polar orthorhombic (Pca21) HfO2 with uncompensated vacancies on 1.56% of the O sites, (001) film at 0% biaxial strain, Hf32O63 cell, single domain, axis 1 the long one and 3 along the polarization as counted from fluorite; DFT-r2SCAN (remark: not checked against measurements); effective piezoelectric coefficient d33,f of a clamped film along the film normal -3.49 pm/V
(Mg, Hf)-codoped w-GaN with Mg on 16.7% and Hf on 16.7% of cation sites, (0001)-oriented film at -2% biaxial strain, single Ga32Mg8Hf8N48 special quasirandom structure, monodomain; DFT-PBEsol (remark: the same calculation in r2SCAN+rVV10 missed its lab check); effective piezoelectric coefficient d33,f of a clamped film along the film normal 3.58 pm/V
wurtzite-structure AlN with 6.25% cation-site occupancy by zirconium and 2.08% charge-compensating metal-site vacancies, (0001)-oriented film at +2% biaxial strain, single Al44Zr3N48 special quasirandom structure, monodomain; DFT-PBEsol (remark: the same calculation in r2SCAN+rVV10 missed its lab check); effective piezoelectric coefficient d33,f of a clamped film along the film normal 11.10 pm/V
w-AlN:B with B at 16.7% of cation sites, (0001)-oriented film at +2% biaxial strain, single Al40B8N48 special quasirandom structure, monodomain; DFT (LDA) (remark: the same calculation in r2SCAN+rVV10 missed its lab check); effective piezoelectric coefficient d33,f of a clamped film along the film normal 5.94 pm/V
w-Al0.67Sc0.33N:B with B at 16.7% of cation sites, (0001)-oriented film at -1% biaxial strain, single Al24Sc16B8N48 special quasirandom structure, monodomain; DFT-PBEsol (remark: the same calculation in r2SCAN+rVV10 missed its lab check); effective piezoelectric coefficient d33,f of a clamped film along the film normal 11.26 pm/V
w-Al0.75Sc0.25N:Ga with Ga at 16.7% of cation sites, (0001)-oriented film at +1% biaxial strain, single Al28Sc12Ga8N48 special quasirandom structure, monodomain; DFT (LDA) (remark: the same calculation in r2SCAN+rVV10 missed its lab check); effective piezoelectric coefficient d33,f of a clamped film along the film normal 11.44 pm/V
wurtzite ZnO with Mg on 33.3% of the cation sites, (0001) film at +2% biaxial strain, one quasi-random Zn32Mg16O48 cell, single domain; DFT (LDA) (remark: the same calculation in r2SCAN+rVV10 missed its lab check); effective piezoelectric coefficient d33,f of a clamped film along the film normal 12.07 pm/V
polar o-phase (Pca21) Hf0.5Zr0.5O2 containing uncompensated O vacancies at a site concentration of 1.56%, (111) film, +2% biaxial strain, Hf16Zr16O63 SQS cell, single domain, axis 1 = long axis, axis 3 ∥ P (fluorite reference); r²SCAN+rVV10 (remark: not checked against measurements); effective piezoelectric coefficient d33,f of a clamped film along the film normal -1.39 pm/V
wurtzite Al0.67Sc0.33N co-doped with Be on 8.33% of cation sites and O on 8.33% of anion sites, fully relaxed, single Al28Sc16Be4N44O4 SQS, single domain; r²SCAN+rVV10 (remark: this method missed its lab check; functionals disagree widely); thin-film piezoelectric coefficient d33,f along c, substrate-clamped 13.19 pm/V
(Zn, Ti)-codoped w-GaN with Zn on 8.33% and Ti on 8.33% of cation sites, (0001)-oriented film at +2% biaxial strain, single Ga40Zn4Ti4N48 special quasirandom structure, monodomain; DFT-r2SCAN (remark: the same calculation in r2SCAN+rVV10 missed its lab check); effective piezoelectric coefficient d33,f of a clamped film along the film normal 3.71 pm/V
Pca2₁ HfO2 with 6.25% Y on cation sites, compensated by vacancies on 1.56% of O sites, (001) film, 0% biaxial strain, Hf30Y2O63 SQS cell, single domain, axis 1 = long axis, axis 3 ∥ P (fluorite reference); r²SCAN+rVV10 (remark: not checked against measurements); effective piezoelectric coefficient d33,f of a clamped film along the film normal -3.42 pm/V
ZrO2:Ce (Pca2₁, Ce on 6.25% of cation sites), (111) film, -2% biaxial strain, Zr30Ce2O64 SQS cell, single domain, axis 1 = long axis, axis 3 ∥ P (fluorite reference); DFT-r2SCAN (remark: not checked against measurements); effective piezoelectric coefficient d33,f of a clamped film along the film normal -4.93 pm/V
w-AlN:B with B at 8.33% of cation sites, (0001)-oriented film at -2% biaxial strain, single Al44B4N48 special quasirandom structure, monodomain; r²SCAN+rVV10 (remark: this method missed its lab check); effective piezoelectric coefficient d33,f of a clamped film along the film normal 2.08 pm/V
w-GaN:Gd with Gd at 33.3% of cation sites, (0001)-oriented film at -1% biaxial strain, single Ga32Gd16N48 special quasirandom structure, monodomain; DFT (LDA) (remark: the same calculation in r2SCAN+rVV10 missed its lab check); effective piezoelectric coefficient d33,f of a clamped film along the film normal 5.89 pm/V
Pca2₁ HfO2 with 12.5% Sc on cation sites, compensated by vacancies on 3.12% of O sites, (001) film, +2% biaxial strain, Hf28Sc4O62 SQS cell, single domain, axis 1 = long axis, axis 3 ∥ P (fluorite reference); DFT (LDA) (remark: not checked against measurements); effective piezoelectric coefficient d33,f of a clamped film along the film normal -4.02 pm/V
wurtzite GaN with Zn on 16.7% of the cation sites and Hf on 16.7% of the cation sites, (0001) film at +2% biaxial strain, one quasi-random Ga32Zn8Hf8N48 cell, single domain; r²SCAN+rVV10 (remark: this method missed its lab check); effective piezoelectric coefficient d33,f of a clamped film along the film normal 9.63 pm/V
Pca2₁ Hf0.5Zr0.5O2 with 6.25% Sc on cation sites, compensated by vacancies on 1.56% of O sites, (001) film, -1% biaxial strain, Hf15Zr15Sc2O63 SQS cell, single domain, axis 1 = long axis, axis 3 ∥ P (fluorite reference); DFT-r2SCAN (remark: not checked against measurements); effective piezoelectric coefficient d33,f of a clamped film along the film normal -2.08 pm/V
polar o-phase (Pca21) Hf0.5Zr0.5O2 containing uncompensated O vacancies at a site concentration of 3.12%, (001) film, +2% biaxial strain, Hf16Zr16O62 SQS cell, single domain, axis 1 = long axis, axis 3 ∥ P (fluorite reference); DFT (LDA) (remark: not checked against measurements); effective piezoelectric coefficient d33,f of a clamped film along the film normal -8.34 pm/V